Calculated properties

Compound & System & Method & Remark & Vacancy formation energy of Al [eV] & SIA formation energy of Al [eV] \\
\hline
Al self-diffusion in bulk fcc Al & - & DFT-PBEsol & the same calculation in r2SCAN missed its lab check & 0.76 & 3.03 \\
Al self-diffusion along the coincidence interface of Al(111) with Al2-terminated α-Al2O3(0001) & matched at 3:1 surface cells, rotated by 30°, Al2O3 strained by 2.8% and 2.8% & RPBE & the same calculation in r2SCAN missed its lab check; an idealized interface; the interface's composition is only metastable; a lower structure of the clean boundary exists & 0.68 & 2.00 \\